Calculated properties

formula & system & functional & remark & result \\
\hline
amorphous SiO2 with 4.1 OH per nm² & C atom (in C5H5Zr; bonded to H, 2 C and Zr; one of 5 alike) of the adsorbed product of the step O-H* + (O)2Zr(C5H5)(NMe2)* → (O)3Zr(C5H5)* + HNMe2 (earlier: ZrCp(NMe2)3 binds at O-H and loses NMe2 as HNMe2, then the grafted group loses NMe2 as HNMe2 to another O-H), coverage 0.69 per nm² & PBEsol ΔSCF on r2SCAN+rVV10 geometries & not checked against measurements; one small patch, and a learned potential made the glass; the surface is metastable, as it has a lower form; the product may have lower forms & C 1s CLS vs. gaseous ZrCp(NMe2)3 (C bonded to H, 2 C and Zr) 0.68 eV \\
reaction 5 MoBr4(g) + 29/3 SiH3CH3(g) → Mo5Si3(s) + 20/3 SiBr3CH3(g) + 13 H2(g) + 3 CH4(g) & - & ωB97M-V with measured sublimation enthalpies and rev-vdW-DF2's formation energy of the solid & this method missed its lab check & ΔH_rxn(298 K) -22.23 eV \\